| Crystal | System | Functional | Remark | Result |
|---|---|---|---|---|
| amorphous multicomponent oxide with In, Ga and Zn cations in a mole ratio of 2:1:1 | O atom (bonded to 2 In and 2 Zn; 2.61 Å from the defect) at an O vacancy with one H 2.1 Å away (charge -1; as H on metal; the missing O was bonded to 2 Ga and 1 Zn; the metals nearest to the vacant site are Ga at 1.6 Å, Zn at 1.9 Å, Ga at 1.9 Å, Ga at 2.7 Å and Zn at 3.4 Å) | HSE06 on r²SCAN geometries | such values missed their lab check; a learned potential made the glass; it may ionize in a larger cell; metals trap two of the electrons, and in HSE06 such forms are almost never as stable as charge +1 | quadrupole coupling C_Q of ¹⁷O 2.01 MHz |
| gas-phase reaction SiH(CH3)3 + CH3SH → Si(CH3)3(SCH3) + H2 | - | transition-state theory with Eckart tunneling on ωB97M-V//ωB97X-D3(BJ) | this method missed its lab check on rates | log10 of the reaction probability per collision (100 °C, high-pressure limit) -30.9; log10 of the reaction probability per collision (200 °C, high-pressure limit) -25.5; log10 of the reaction probability per collision (300 °C, high-pressure limit) -21.9; log10 of the reaction probability per collision (400 °C, high-pressure limit) -19.3 |